Within r2SCAN meta-GGA, orthorhombic LiScSi2 in Pnma is found to have a D_calc of 2.68 g/cc, a ΔE vs. competing phases of 57 meV per atom, an energy of cohesion of 4.22 eV per atom and a Fermi-level density of states of 0.45 per eV per atom.
Within r2SCAN meta-GGA, L12 FePd3 is found to have a D_calc of 10.83 g/cc, a ΔE vs. competing phases of 2 meV per atom, an energy of cohesion of 4.40 eV per atom and a Fermi-level density of states of 0.46 per eV per atom.
Within r2SCAN meta-GGA, cubic Pd7Sb in Fm-3m is found to have a D_calc of 11.59 g/cc, a ΔE vs. competing phases of 11 meV per atom, an energy of cohesion of 4.14 eV per atom and a Fermi-level density of states of 1.22 per eV per atom.
hexagonal ReIr3 in P63/mmc was studied in r2SCAN meta-GGA, where its D_calc equals 22.24 g/cc, its ΔE vs. competing phases equals 53 meV per atom, its energy of cohesion equals 7.31 eV per atom and its Fermi-level density of states equals 0.85 per eV per atom.